Calculated properties

TmPd6Cu [Fm-3m, No. 225] by DFT (r2SCAN) => energy of formation -0.46 eV per atom
TiRe [Pm-3m] by DFT (r2SCAN) => density 13.00 g/cm³, cohesive energy 6.54 eV/atom, states at Fermi level 0.71 per eV per atom
K3MnO3I [P6_3/m, No. 176] by r2SCAN+rVV10 => energy of formation -1.92 eV per atom
RaCd2As2 [Pnma, No. 62] by HSEsol => net moment 0.00 μB per atom
Pr2CoPtO6 [P2_1/c, No. 14] by r2SCAN+U => density 8.41 g/cm³, energy above competing phases -38 meV/atom
YI3 [P63/mmc] by HSE06 with spin-orbit coupling => band gap with spin-orbit coupling in HSE06 2.32 eV, spin splitting at the valence edge in HSE06 0.000 meV, Rashba coefficient of the valence edge in HSE06 0.00 eV Å, spin splitting at the conduction edge in HSE06 0.000 meV, Rashba coefficient of the conduction edge in HSE06 0.00 eV Å, valley splitting of the valence edge in HSE06 0.000 meV
MgMn6Ga4Sn2 [P6/mmm, No. 191] by DFT (r2SCAN) => density 6.70 g/cm³, energy above competing phases 54 meV/atom, cohesive energy 3.13 eV/atom, states at Fermi level 0.41 per eV per atom
ordered W0.5Mo0.5B [Amm2, No. 38] by DFT (r2SCAN) => theoretical band gap 0.00 eV